We ran a mean-field microkinetic model on optB88-vdW//rev-vdW-DF2 (worse than guessing on published processes) on thermal ALD of Mo on Mo(110) from Mo(C6H6)2, then N2O (doses: 10 Pa for 2 s then 100 Pa for 10 s, with 5 s purges) (remark: this model missed its lab check; the model has no sink for the precursor's carbon, so any that stays limits growth; saturation is unsure, as dense layers rebuild the surface; no growth of Mo, with solid MoO2 favoured; that may be false, as this functional puts deposition too far uphill; the lack of growth may be false, as a ligand can't leave in the model) and found that its net Mo growth per cycle at 100 °C is 0.00 atoms/nm², its net Mo growth per cycle at 200 °C is 0.00 atoms/nm² and its net Mo growth per cycle at 300 °C is 0.00 atoms/nm².